Computed values

rev-vdW-DF2 predicts that a sheet of graphite (C) [P63/mmc] (3 layers) has an average distance from each atom to its closest neighbor of 1.423 Å, a thickness d from the bottommost to the topmost atom of 6.668 Å and a mean layer spacing of 3.333 Å.

DFT-PBE predicts that a (11-20)-oriented slab of PdAu intermetallic (about 7 Å thick ({110} on the underlying cubic axes), with Ag for the outermost Pd) has an average DOS within approximately ±0.2 eV of the Fermi level of 0.387 states/eV per atom.

DFT-PBE predicts that a (110)-oriented surface of Co3Pd2 intermetallic [I4/mmm] (7.4 Å film) has a theoretical band-gap energy of 0.0 eV.

DFT-PBEsol predicts that a (11-20)-oriented slab of ScB2 (scandium boride) (about 8 Å thick, with Zr for the outermost Sc) has an average distance from each atom to its closest neighbor of 1.982 Å, a thickness d from the bottommost to the topmost atom of 6.405 Å and a minimum distance d_min from a substitution site to any atom in the rest of the slab of 2.541 Å.

DFT-r2SCAN gives a C dopant on a N site (C_N) (site 2 of 4) in In3GaN4 (indium gallium nitride) [P3m1] (25% C) (remark: doubtful) a total spin magnetic moment of the cell of 0.261 μ_B and a largest local magnetic moment (spin contribution) of 0.084 μ_B.

DFT (LDA) gives the (110) surface of Sc3InN4 [P4/mmm] (4.6 Å film) an electron affinity (EA) of 3.1 eV.

SevenNet-l3i5 (machine-learned potential) predicts that V4Co2Ni2SiGe3 [Fmm2] has a bulk modulus K of 211 GPa.

DFT-r2SCAN gives a neutral O vacancy (site 4 of 4) in HfSn2SiO8 [Cmm2] (24-atom cell) a theoretical maximum gap around the Fermi energy of 2.037 eV and a theoretical energy of the lowest unoccupied state relative to the highest occupied state of 2.037 eV.

DFT-PBE gives BaTiTe3 (barium titanium telluride) [P6_3/mmc] a ΔH_f of -1.1 eV atom⁻¹.

MACE-MPA-0 (machine-learned potential) predicts that a (010)-oriented surface of La4S5O [Cm] (6.4 Å film) has a γ_surf of 0.7 J/m².

DFT-PBE predicts that a (010)-oriented surface of NbW2 intermetallic [Cmmm] (9.1 Å film) has an E_vac − E_F of 4.6 eV.

DFT-PBEsol predicts that a neutral C vacancy (next to 6 Ti) in NbTi3C4 [R-3m] (32-atom cell) has an average DOS within approximately ±0.4 eV of the Fermi level of 0.271 states/eV per atom.

PET-OMat-S (machine-learned potential) gives HfNbN2 (hafnium niobium nitride) [P-6m2] a lowest zone-center optical phonon frequency (negative if imaginary) of 139.5 cm^-1.

DFT-PBEsol gives Cs2SBr3I3 [R3m] a volume per atom of 36 Å3/atom.

DFT-PBEsol gives a Cu dopant on a Co site (Cu_Co) in RhCo intermetallic [R-3m] (1 in 16) (remark: doubtful) a total spin magnetic moment of the cell of 31.45 μ_B.

rev-vdW-DF2 predicts that a (100)-oriented surface of matlockite-type BaFCl [P4/nmm] (4.4 Å film) has an electron affinity (EA) of 2.2 eV.

DFT-PBE predicts that HfSnS4 [I-4m2] has a volume per atom of 26 Å3/atom.

DFT-r2SCAN predicts that a (110)-oriented surface of Sc2Ta2GaAs (scandium tantalum gallium arsenide) [F222] (11.4 Å film) has a γ_surf of 1.9 J/m².

DFT-PBEsol predicts that a neutral Cu-site vacancy (V_Cu) in WMoCuAl5 intermetallic [P4/mmm] (32-atom cell) has an average outward relaxation of the first-neighbor shell around the defect of -0.016 Å and a greatest distance moved by any host atom of 0.021 Å.

MS2 predicts that a (111)-oriented slab of Au (about 7 Å thick, with Pd for the outermost Au) has an E_vac − E_F of 5.2 eV.

PET-MAD-S 1.6 (machine-learned potential) predicts that TiPtSi2 (titanium platinum silicide) [Pmn2_1] (remark: without LO-TO splitting) has a top zone-centre optical mode of 378 cm^-1.

PBE+D3(BJ) gives a sheet of 1T-NbSe2 [P-3m1] (1 layer) an average DOS within approximately ±0.2 eV of the Fermi level of 0.700 states/eV per atom.

DFT-PBEsol gives a (100)-oriented surface of Al3P2As [I-4m2] (9.9 Å film) an IP of 5.5 eV.

DFT-r2SCAN predicts that a S dopant on a P site (S_P) (site 1 of 2) in In5P3Sb2 [Cm] (1 in 9) has a lattice parameter along the a axis of 7.524 Å, a unit cell dimension b of 21.90 Å, a unit cell dimension c of 4.395 Å, an average distance from the dopant site to its 4 nearest neighbors of 2.672 Å and a per-atom volume change ΔV/V_0 of 1.079 %.